When SiAs2O7 (space group P6_3/m) is calculated with DFT-r2SCAN, the calculated energy gap is 4.06 eV. We ran HSEsol on Ni3Co2 (space group C2/c) and found that its calculated energy gap is 0.00 eV. We ran HSE06+D3 on bcc SF6 (at 2 GPa) and found that its calculated energy gap is 9.37 eV. We ran rSCAN on Ge3SeTe2 (space group P3m1) and found that its calculated energy gap is 0.57 eV. When Li5NBr2 (space group Immm) (-1.5% isotropic strain within the (001) plane) is calculated with DFT-HSE06, the calculated energy gap is 3.45 eV. When C3H6S (space group P2_1/c) is calculated with HSE06+D3(BJ), the calculated energy gap is 3.01 eV. We ran DFT-r2SCAN on rhombohedral LaCuO3 ((0001) in-plane biaxial strain of +1%, no out-of-plane cell relaxation) and found that its calculated energy gap is 0.00 eV. We ran OFR2 on TiCl2 (space group Fmm2) and found that its calculated energy gap is 0.85 eV. When BaAu4Bi4 (space group I4/m) is calculated with PBEsol+D3(BJ), the calculated energy gap is 0.00 eV. We ran DFT-r2SCAN on ZnMn2TiO6 (space group R3) (+0.75% isotropic strain within the (0001) plane) and found that its calculated energy gap is 1.12 eV. We ran DFT-HSE06 on CoAg (space group R-3m) (at 2 GPa) and found that its calculated energy gap is 0.00 eV. When Nb11Cr (space group Cmmm) is calculated with DFT-HSE06, the calculated energy gap is 0.00 eV.